Calculated properties

With DFT (r2SCAN), we obtain for GeZr [P213, No. 198] an energy of formation of -0.56 eV/atom.

Calculations on ErPtGe [Pnma] with DFT (r2SCAN) yield an energy of formation of -1.25 eV/atom.

Calculations on LiNb8O10 [I41/amd, No. 141] with DFT (r2SCAN) yield an energy of formation of -2.30 eV/atom.

With DFT (r2SCAN), we obtain for Co3GaTi3 [Cmcm, No. 63] an energy of formation of -0.28 eV/atom.

With hybrid DFT (HSE06), we obtain for BaCaTi2O6 [Amm2] an energy of formation of -3.23 eV/atom.

Calculations on In2Sb2C4N2H16Se7 [C2/c, No. 15] with r2SCAN+rVV10 yield an energy of formation of -0.31 eV/atom.

With r2SCAN+rVV10, we obtain for BiGaSn2 [I-42d, No. 122] an energy of formation of 0.05 eV/atom.

Calculations on Mo3SeTe3 [R-3, No. 148] with r2SCAN+rVV10 yield an energy of formation of -0.36 eV/atom.